## GeAs2O7 [Pnn2], (110) surface
r2SCAN+rVV10 results
semilocal electron affinity: 6.91 eV
semilocal ionisation energy: 10.33 eV

## Ta₄Tc [I4/m, No. 87]
r²SCAN results
mean energy of a set of vacancies: 3.39 eV